Calculated properties

At the PBE0 level, Al2NP in P3m1 (uniaxial strain ε = +2.4% along [1-100]) (remark: doubtful: the step to a band edge, which was taken from another method's bands, may not hold here) shows a calculated VBM–CBM gap of 0.00 eV. According to PET-MAD-S 1.6 (machine-learned potential), AuInSn3 in Cc has a cell volume per atom of 25.2 Å^3/atom. At the PBE level, GaInO3 in R3c (-1.5% isotropic strain within the (0001) plane) shows a calculated VBM–CBM gap of 1.60 eV. In experiments on unstrained GaInO3 (β-Ga2O3 type, C2/m), the band gap is 3.3 eV (approximate). According to PBE+D3(BJ), AlTaSe4 in P-6m2 has a unit cell dimension a of 3.467 Å, a cell length c of 24.06 Å, a D_calc of 6.946 g/cm³ and a mean distance to the closest neighbouring atom of 2.575 Å. According to AM05, 4H-Ge in P63/mmc (+2.25% shear strain between [1-100] and [0001]) has a calculated VBM–CBM gap of 0.00 eV. At the PBE level, Ti3Nb2C2N3 in R3m (+0.75% isotropic strain within the (0001) plane) shows a density of states N(E) averaged over approximately EF ± 0.2 eV of 0.409 states/eV per atom, a strain energy per atom of 1.632 meV per atom and a mean in-plane normal stress in the tension-positive convention of 3.717 GPa. At the PBE level, L12 Fe3Ga in Pm-3m (-0.75% biaxial strain in the (001) plane) shows a calculated VBM–CBM gap of 0.00 eV. At the PBE level, rocksalt CdO shows a Hill-averaged shear modulus GH of 44.98 GPa, a VRH-averaged elastic modulus E of 120.7 GPa, an elastic stiffness constant C11 of 183.9 GPa, an elastic stiffness constant C12 of 98.25 GPa, an elastic stiffness constant C44 of 46.49 GPa and a Poisson's ratio (Voigt–Reuss–Hill average) of 0.341.